2H-CuScO2 [P63/mmc], temperature: 300 / HSE06 / lattice thermal conductivity in its best direction at 300 K by the Boltzmann equation in HSE06: 49.37 W/(m K) / mean lattice thermal conductivity with one isotope of each element at 300 K by the Boltzmann equation in HSE06: 33.36 W/(m K) / share of the heat-carrying phonons' scattering that is by four-phonon collisions at 300 K by the Boltzmann equation in HSE06: 8.1 % / free path beyond which half of the heat is carried at 300 K by the Boltzmann equation in HSE06: 135.1 nm / lattice thermal conductivity along a at 300 K by the Boltzmann equation in HSE06: 23.99 W/(m K) / lattice thermal conductivity along b at 300 K by the Boltzmann equation in HSE06: 23.99 W/(m K)
Cd₂Mg₆SeS₇ [P3m1], temperature: 300 / HSE06 / lattice thermal conductivity in its best direction at 300 K by the Boltzmann equation in HSE06: 14.61 W/(m K) / mean lattice thermal conductivity with one isotope of each element at 300 K by the Boltzmann equation in HSE06: 11.17 W/(m K) / share of the heat-carrying phonons' scattering that is by four-phonon collisions at 300 K by the Boltzmann equation in HSE06: 14.3 % / free path beyond which half of the heat is carried at 300 K by the Boltzmann equation in HSE06: 37.1 nm / lattice thermal conductivity along a at 300 K by the Boltzmann equation in HSE06: 14.61 W/(m K) / lattice thermal conductivity along b at 300 K by the Boltzmann equation in HSE06: 14.61 W/(m K)
Mo₂BiLu₃O₁₂ [P2/c], temperature: 300 / HSE06 / lattice thermal conductivity in its best direction at 300 K by the Boltzmann equation in HSE06: 2.65 W/(m K) / mean lattice thermal conductivity with one isotope of each element at 300 K by the Boltzmann equation in HSE06: 2.50 W/(m K) / share of the heat-carrying phonons' scattering that is by four-phonon collisions at 300 K by the Boltzmann equation in HSE06: 5.8 % / free path beyond which half of the heat is carried at 300 K by the Boltzmann equation in HSE06: 26.7 nm / lattice thermal conductivity along a at 300 K by the Boltzmann equation in HSE06: 2.56 W/(m K) / lattice thermal conductivity along b at 300 K by the Boltzmann equation in HSE06: 2.65 W/(m K)
AlSi₃C₃N [P3m1], temperature: 300 / HSE06 / lattice thermal conductivity in its best direction at 300 K by the Boltzmann equation in HSE06: 370.94 W/(m K) / mean lattice thermal conductivity with one isotope of each element at 300 K by the Boltzmann equation in HSE06: 345.67 W/(m K) / share of the heat-carrying phonons' scattering that is by four-phonon collisions at 300 K by the Boltzmann equation in HSE06: 1.4 % / free path beyond which half of the heat is carried at 300 K by the Boltzmann equation in HSE06: 552.2 nm / lattice thermal conductivity along a at 300 K by the Boltzmann equation in HSE06: 370.94 W/(m K) / lattice thermal conductivity along b at 300 K by the Boltzmann equation in HSE06: 370.94 W/(m K)